DFT results

formula  case  theory  remark  thermochemical threshold energy at 0 K [eV]
gas-phase dissociative ionization e⁻ + SiH(OMe)2 → SiH(OMe)⁺ + OCH3 + 2 e⁻  -  PBE0-D3(BJ)//ωB97X-D3(BJ)  not checked against measurements  11.59
the gas-phase ion-pair formation e⁻ + WOCl4(OH2) → WCl4(OH2)⁺ + O⁻ + e⁻  -  PBE0-D3(BJ)//ωB97X-D3(BJ)  not checked against measurements  12.11
gas-phase DEA channel CO(OH)2 + e⁻ → C(OH)2⁻ (as loosely bound fragments) + O  parent molecule: carbonic acid  CCSD(T)//ωB97X-D3(BJ)  not checked against measurements  5.14
gas-phase dissociative electron attachment e⁻ + MoCpBr2 → MoBr2⁻ + Cp  -  B2GP-PLYP-D3(BJ)//ωB97X-D3(BJ)  not checked against measurements  1.46
gas-phase dissociative electron attachment e⁻ + WF6(SMe2) → WF5(SMe2) + F⁻  -  B2GP-PLYP-D3(BJ)//ωB97X-D3(BJ)  not checked against measurements  0.51
dissociative ionization of gaseous RhHCl into RhH + Cl⁺ + 2 e⁻ by electron impact  -  r2SCAN-D4//ωB97X-D3(BJ)  not checked against measurements  16.33
electron-attachment-induced cleavage of vapor-phase RhClBr2 into neutral RhClBr and the atomic bromine anion  -  CCSD(T)//ωB97X-D3(BJ)  not checked against measurements; a ground state's spin is unsure  -1.50
the gas-phase dissociative electron attachment e⁻ + Al(CH2Ph)Cl2 → AlCl2 + CH2Ph⁻  -  r2SCAN-D4//ωB97X-D3(BJ)  not checked against measurements  1.93
electron-attachment-induced cleavage of vapor-phase SiBr2I into neutral SiBrI and the atomic bromine anion  -  PBE0-D3(BJ)//ωB97X-D3(BJ)  not checked against measurements  -0.85
gas-phase ion-pair formation e⁻ + Zr(SMe)4 → Zr(SMe)3⁺ (rearranged) + SMe⁻ + e⁻  -  B2GP-PLYP-D3(BJ)//ωB97X-D3(BJ)  not checked against measurements  8.28
electron-attachment-induced cleavage of vapor-phase CCl3I into neutral CCl3 and the atomic iodine anion  -  r2SCAN-D4//ωB97X-D3(BJ)  not checked against measurements  -1.59
dissociative electron ionisation of an isolated PtBr2 molecule into PtBr⁺, atomic bromine and 2 outgoing electrons  -  PBE0-D3(BJ)//ωB97X-D3(BJ)  not checked against measurements  12.44
dissociative electron ionisation of an isolated PbH molecule (products: Pb, H⁺, 2 e⁻)  -  r2SCAN-D4//ωB97X-D3(BJ)  not checked against measurements; an atom's spin-orbit lowering may be too small  15.55
I⁻ formation from gaseous GaHI2 by electron-induced ion-pair dissociation, leaving GaHI⁺  -  ωB97M-V//ωB97X-D3(BJ)  not checked against measurements  7.19
Ni(C2H4)⁻ + CO channel of dissociative attachment to Ni(C2H4)(CO) in the gas phase  -  r2SCAN-D4//ωB97X-D3(BJ)  not checked against measurements  2.06
gas-phase dissociative electron attachment e⁻ + AlCl(OEt) → AlCl⁻ + OEt  -  CCSD(T)//ωB97X-D3(BJ)  not checked against measurements; a structure keeps a stray imaginary mode  2.70
gas-phase electron-impact dissociative ionization NbF + e⁻ → Nb⁺ + F + 2e⁻  -  PBE0-D3(BJ)//ωB97X-D3(BJ)  not checked against measurements; an atom's spin-orbit lowering may be too small  12.57
gas-phase ion-pair formation e⁻ + InHMeCl → InHMe⁺ + Cl⁻ + e⁻  -  B2GP-PLYP-D3(BJ)//ωB97X-D3(BJ)  not checked against measurements  6.92
the gas-phase dissociative ionization e⁻ + TiCp(OH)2 → TiCp(OH) + OH⁺ + 2 e⁻  -  ωB97M-V//ωB97X-D3(BJ)  not checked against measurements  17.79
the gas-phase dissociative electron attachment e⁻ + MoCl2(NMe2) → MoCl2⁻ + NMe2  -  ωB97M-V//ωB97X-D3(BJ)  not checked against measurements  0.96
H-loss channel forming BH⁻ in DEA to gaseous BH2  -  B2GP-PLYP-D3(BJ)//ωB97X-D3(BJ)  not checked against measurements  3.46
gas-phase ion-pair formation e⁻ + ZrCl2(OEt) → ZrCl(OEt)⁺ + Cl⁻ + e⁻  -  CCSD(T)//ωB97X-D3(BJ)  not checked against measurements  8.26
the gas-phase dissociative electron attachment e⁻ + IrCp(cod) → Ir(cod)⁻ + Cp  cod: 1,5-cyclooctadiene  ωB97M-V//ωB97X-D3(BJ)  not checked against measurements  4.68
the gas-phase dissociative electron attachment e⁻ + GaH2Et → GaH2 + C2H5⁻  -  r2SCAN-D4//ωB97X-D3(BJ)  not checked against measurements  3.18